DFT results

When Mo3Co4Sn2 [No. 164] ([1-100], [0001] shear strain component = +3.38%) is calculated with r2SCAN, the nearest-neighbor distance averaged over all atoms is 2.613 Å, the shortest bond length from Mo to its first coordination sphere is 2.611 Å and the longest Mo–neighbour distance in the first coordination sphere is 3.102 Å.
We ran r2SCAN on Sr3ZrFeRuO9 [No. 156] (remark: doubtful) and found that its nearest-neighbor distance averaged over all atoms is 2.091 Å, its unit-cell parameter a is 5.569 Å, its lattice parameter c is 6.848 Å and its mean distance between the zirconium site and the 6 closest atoms is 2.057 Å.
When Na2AuGaF6 [No. 12] (in the unit cell of Ag2AuGaF6) is calculated with PBEsol, the nearest-neighbor distance averaged over all atoms is 2.000 Å and the mean distance between the sodium site and the 4 closest atoms is 2.278 Å.
We ran HSE06 on Rb3ClBr2 [No. 164] (in the unit cell of Cs3ClBr2) and found that its nearest-neighbor distance averaged over all atoms is 3.608 Å and its mean distance between the rubidium site and the 6 closest atoms is 3.624 Å.